Computed values

crystal & system & functional & remark & result \\
\hline
clean TiN(100) surface & reaction [C2H5S]* + Ru(tmm)(CO)3 → [C2H5S]Ru(tmm)(CO)2* + CO (Ru(tmm)(CO)3 = tricarbonyl(trimethylenemethane)ruthenium) at a full inhibitor layer of diethyl disulfide (bound by Et2S2 → 2 C2H5S*; 2.8 per nm²), lateral cell area: 1.78 nm² & r²SCAN+rVV10 & not checked against measurements; a higher saddle may lie on the way; from a constrained structure, not a true saddle; its electronic state is in doubt & activation barrier (from the adsorbed state) 2.50 eV \\
Co native oxide surface model: wurtzite CoO(0001), 5.7 OH/nm², all bridging & reaction C6H11* + H2O → C6H12O + H* at a full inhibitor layer of 3-hexyne (bound by hexyne + H* → C6H11*; 2.8 per nm²), lateral cell area: 1.40 nm² & rev-vdW-DF2//r²SCAN+rVV10 & r2SCAN+rVV10 missed its lab check on layers' densities and losses; a higher saddle may lie on the way; a lower path may exist; includes a rearrangement of the surface; this method nearly closes the oxide's gap & activation barrier (from the adsorbed state) 1.93 eV \\
Cu(100), with half a layer of Cl in fourfold hollows (c(2×2)) & reaction Ru(tmm)(CO)3 → C7H5O3Ru* + H* (by C-H scission, on the surface's metal atoms; Ru(tmm)(CO)3 = tricarbonyl(trimethylenemethane)ruthenium), 1.01 nm² cell & RPBE//r²SCAN+rVV10 & r2SCAN+rVV10 missed its lab check on barriers; a higher saddle may lie on the way & activation barrier (from the adsorbed state) 2.93 eV; transition-state energy (relative to the separated reactants) 3.22 eV \\
bare a-HfO$_{2}$ & reaction Ru(EtCp)2 → Ru(EtCp)* + EtCp* (Ru(EtCp)2 = bis(ethylcyclopentadienyl)ruthenium), lateral cell area: 1.19 nm² & r²SCAN+rVV10 & this method missed its lab check on barriers; a lower path may exist; crowded by its periodic images; one patch of a glass that a learned potential made & activation barrier (from the adsorbed state) 2.43 eV \\
amorphous MoO$_{3}$ with 4.1 OH/nm² (model of the native oxide on Mo) & reaction C2H3O2* + H2O → AcOH + OH* at a full inhibitor layer of acetic acid (bound by AcOH + OH* → C2H3O2* + H2O; 4.1 per nm²), lateral cell area: 1.46 nm² & ωB97M-V//r²SCAN+rVV10 & r2SCAN+rVV10 missed its lab check on layers' densities and losses; from a constrained structure, not a true saddle; one patch of a glass that a learned potential made & activation barrier (from the adsorbed state) 0.61 eV; transition-state energy (relative to the separated reactants) 0.18 eV \\
(2×1)-O/Mo(110) with 1/2 ML of O at 3-fold sites & reaction Ru(EtCp)2 → C14H17Ru* + H* (by C-H scission, on the surface's metal atoms; Ru(EtCp)2 = bis(ethylcyclopentadienyl)ruthenium), lateral cell area: 1.12 nm² & RPBE//r²SCAN+rVV10 & r2SCAN+rVV10 missed its lab check on barriers & activation barrier (from the adsorbed state) 1.21 eV; transition-state energy (relative to the separated reactants) 1.74 eV \\
Si0.5Ge0.5(100)-(2×1), with one H on each dimer atom & reaction Si-H* + MoO2Cl2 → Si-Cl* + MoHO2Cl, 1.22 nm² cell & HSE06-D3(BJ)//r²SCAN+rVV10 & r2SCAN+rVV10 missed its lab check on barriers; one random arrangement of the alloy & activation barrier (from the adsorbed state) 0.91 eV; transition-state energy (relative to the separated reactants) 0.24 eV \\
clean (110) surface of tungsten & reaction [C6H6N]* + HfCp2Me2 → Me* + [C6H6N]Hf(C5H5)2Me* (HfCp2Me2 = bis(cyclopentadienyl)dimethylhafnium) at a full inhibitor layer of aniline (bound by aniline → C6H6N* + ½ H2; 2.7 per nm²), lateral cell area: 1.48 nm² & optB88-vdW//r²SCAN+rVV10 & not checked against measurements; from a constrained structure, not a true saddle; its electronic state is in doubt & activation barrier (from the adsorbed state) 0.34 eV \\
pristine cubic TaN(100), distorted & reaction [C2H3O2]* + MoO2Cl2 → Cl* + [C2H3O2]MoO2Cl* at a full inhibitor layer of acetic acid (bound by AcOH → C2H3O2* + ½ H2; 5.2 per nm²), lateral cell area: 1.54 nm² & rev-vdW-DF2//r²SCAN+rVV10 & not checked against measurements; an unconfirmed saddle; the adsorbed precursor is ionized, so this holds only at about one per cell; the ideal slab's distortion is peculiar to this cell & activation barrier (from the adsorbed state) 1.30 eV \\
Si(100)-(2×1), with one H on each dimer atom & reaction Si-H* + Mo(NtBu)2(NMe2)2 → Si-Mo(NtBu)2(NMe2)* + HNMe2 (Mo(NtBu)2(NMe2)2 = bis(tert-butylimido)bis(dimethylamido)molybdenum), 2.36 nm² cell & r²SCAN+rVV10 & this method missed its lab check on barriers; a higher saddle may lie on the way & activation barrier (from the adsorbed state) 0.55 eV; transition-state energy (relative to the separated reactants) -0.13 eV \\
non-crystalline Al$_{2}$O$_{3}$ with 7.2 surface OH groups per square nanometer & reaction Ru(acac)2(CO)2 → Ru(acac)2(CO)* + CO (Ru(acac)2(CO)2 = bis(acetylacetonato)dicarbonylruthenium), lateral cell area: 2.22 nm² & HSE06-D3(BJ)//r²SCAN+rVV10 & r2SCAN+rVV10 missed its lab check on barriers; a higher saddle may lie on the way; an unconfirmed saddle; one patch of a glass that a learned potential made; the slab has a lower form & activation barrier (from the adsorbed state) 1.93 eV; transition-state energy (relative to the separated reactants) 0.35 eV \\
clean (10$\bar{1}$0) surface of ruthenium & reaction [C5H14NSi]* + Ru(EtCp)2 → EtCp* + [C5H14NSi]Ru(EtCp)* (Ru(EtCp)2 = bis(ethylcyclopentadienyl)ruthenium) at a full inhibitor layer of (dimethylamino)trimethylsilane (bound by SiMe3(NMe2) → SiC5H14N* + ½ H2; 2.2 per nm²), lateral cell area: 0.92 nm² & r²SCAN+rVV10 & not checked against measurements; from a constrained structure, not a true saddle; its electronic state is in doubt; r2SCAN+rVV10's magnetism here may be an artefact & activation barrier (from the adsorbed state) 4.81 eV \\
SiOCH model surface of methylated a-SiO$_{2}$ (2.8 Si-CH$_{3}$/nm², 1.4 OH/nm²) & reaction O-H* + Ni(dmap)2 → O-Ni(dmap)* + Hdmap (Ni(dmap)2 = bis(1-dimethylamino-2-propoxo)nickel), lateral cell area: 1.45 nm² & HSE06-D3(BJ)//r²SCAN+rVV10 & r2SCAN+rVV10 missed its lab check on barriers; a lower path may exist; a spin crossing wasn't calculated; one patch of a glass that a learned potential made; the slab may have a lower form & activation barrier (from the adsorbed state) 0.25 eV; transition-state energy (relative to the separated reactants) -1.20 eV \\
clean (0001) surface of cobalt & reaction Mo(PhEt)2 → Mo(PhEt)* + PhEt* (Mo(PhEt)2 = bis(ethylbenzene)molybdenum), lateral cell area: 1.47 nm² & RPBE//r²SCAN+rVV10 & r2SCAN+rVV10 missed its lab check on barriers; from a constrained structure, not a true saddle; the adsorbed molecule has a nearly broken bond & activation barrier (from the adsorbed state) -0.18 eV \\
β-Si$_{3}$N$_{4}$(0001) slab with coverages of 6.0 nm⁻² for Si-H and 6.0 nm⁻² for NH & reaction Ru(dmbd)(CO)3 → Ru(dmbd)(CO)2* + CO (Ru(dmbd)(CO)3 = tricarbonyl(2,3-dimethylbutadiene)ruthenium), lateral cell area: 1.50 nm² & ωB97M-V//r²SCAN+rVV10 & r2SCAN+rVV10 missed its lab check on barriers & activation barrier (from the adsorbed state) 2.33 eV; transition-state energy (relative to the separated reactants) 1.62 eV \\
clean (111) surface of iridium & reaction MoF6 → MoF5* + F*, lateral cell area: 1.02 nm² & rev-vdW-DF2//r²SCAN+rVV10 & r2SCAN+rVV10 missed its lab check on barriers; a higher saddle may lie on the way; the adsorbed molecule has a nearly broken bond; the saddle may be that of another motion & activation barrier (from the adsorbed state) 0.21 eV \\